First-principles data

InGa3O6 (Cm); vdW-DF2; computed band gap 1.0 eV [lab value: (In0.25Ga0.75)2O3 (alloy): band gap 4.55 eV (film)]